Calculated properties

Within DFT (LDA), tetragonal Zn2OS (space group I-42d) is found to have an E_f of -1.25 eV per atom. Within DFT (LDA), hexagonal KBrI2 (space group P63/mmc) is found to have an E_f of -1.04 eV per atom. Within DFT-r2SCAN, Sr2Mo4Si3GeC2 (space group I4mm) is found to have an E_f of -0.32 eV per atom. Within DFT-PBEsol, tetragonal Sc-Co-Ag compound ScCo2Ag (space group P4/mmm) is found to have an E_f of 0.00 eV per atom. trigonal Y-Cu-Al compound Y2CuAl3 (space group P3m1) was studied in MACE-MPA-0 (machine-learned potential), where its E_f equals -0.44 eV per atom. orthorhombic vanadium molybdenum phosphide VMoP2 (space group Pmc21) (superlattice with a 2 + 2 repeat) was studied in OFR2 (remark: doubtful: it includes the strain energy of another functional's geometry), where its E_f equals -0.77 eV per atom. Within DFT-PBEsol, HfZr2Pt3In3 (space group Amm2) is found to have an E_f of -0.81 eV per atom. Within DFT-r2SCAN, trigonal magnesium mercury telluride MgHgTe2 (space group P3m1) is found to have an E_f of -0.62 eV per atom. monoclinic Rb2LaBiTe2S2 (space group P2/m) was studied in DFT (LDA), where its E_f equals -1.20 eV per atom. Within DFT (LDA), Ga4AsSb3 (space group R3m) (remark: doubtful: it includes the strain energy of another functional's geometry) is found to have an E_f of -0.14 eV per atom. Within DFT-PBEsol, orthorhombic Cu2SiSe3 (space group Cmc21) is found to have an E_f of -0.27 eV per atom. Within MS0, tetragonal InTe (space group I4/mcm) is found to have an E_f of -0.24 eV per atom. Experimentally, it has a formation enthalpy of -17.2 kcal/mol (298 K). Within r²SCAN+rVV10, trigonal titanium palladium boride TiPdB (space group P-3m1) is found to have an E_f of -0.77 eV per atom. orthorhombic B4P2AsSb (space group Pmm2) was studied in PET-MAD-S 1.6 (machine-learned potential), where its E_f equals -0.11 eV per atom. Within vdW-DF-cx, rhombohedral nickel platinum bromide NiPtBr6 (space group R-3) (remark: not the ground state; doubtful: it includes the strain energy of another functional's geometry) is found to have an E_f of -0.48 eV per atom. Within DFT-HSE06, orthorhombic scandium aluminum silver selenide Sc2Al3AgSe8 (space group Imm2) is found to have an E_f of -1.21 eV per atom. triclinic NaLa2TaS4O2 (space group P1) was studied in DFT-HSE06 (remark: doubtful: it includes the strain energy of another functional's geometry), where its E_f equals -2.28 eV per atom. chalcopyrite AuInTe2 was studied in r²SCAN+SOC, where its E_f equals -0.28 eV per atom. Within DFT-PBEsol, monoclinic lithium lanthanum yttrium telluride Li2LaYTe4 (space group P2/m) is found to have an E_f of -1.32 eV per atom. monoclinic CdZn2HgSe3Te (space group Cm) was studied in DFT-HSE06, where its E_f equals -0.62 eV per atom. cubic titanium nickel antimonide TiNiSb (space group F-43m) was studied in MS1, where its E_f equals -0.58 eV per atom. Within DFT-HSE06, Na2SrAsF (space group P4/mmm) is found to have an E_f of -1.66 eV per atom. tetragonal sodium aluminum gallium telluride Na2AlGaTe4 (space group I-42m) was studied in WC, where its E_f equals -0.62 eV per atom. Within r²SCAN+rVV10, tetragonal Co-Ni-Au-Sn compound CoNiAu2Sn8 (space group I4/mmm) is found to have an E_f of -0.05 eV per atom.